monoclinic YSbS3 (P21/m) / PET-OMAD-S (machine-learned potential) / formation energy from the elements: -1.2 eV per atom
Ta3Nb2N5 (P-6m2) / SevenNet-0 (machine-learned potential) / formation energy from the elements: -1.0 eV per atom